First-principles data

Compound; System; Functional; Remark; Binding energy of occupied level 25 (counted from the highest, with levels of like energy grouped) [eV]; Binding energy of occupied level 26 (counted from the highest, with levels of like energy grouped) [eV]; Binding energy of occupied level 27 (counted from the highest, with levels of like energy grouped) [eV]; Binding energy of occupied level 28 (counted from the highest, with levels of like energy grouped) [eV]; Binding energy of occupied level 29 (counted from the highest, with levels of like energy grouped) [eV]; Binding energy of occupied level 30 (counted from the highest, with levels of like energy grouped) [eV]
gaseous Fe(dmbd)(CO)2; name: dicarbonyl(2,3-dimethylbutadiene)iron; G0W0@ωB97X-D3(BJ)//ωB97X-D3(BJ); "not checked against measurements; a ground state's spin is unsure"; 16.1; 16.2; 16.7; 18.8; 19.8; 21.6
gaseous Ir(acac)(CO)2; name: (acetylacetonato)dicarbonyliridium; G0W0@ωB97X-D3(BJ)//ωB97X-D3(BJ); not checked against measurements; 19.8; 23.0; 24.3; 25.1; 31.9; 34.4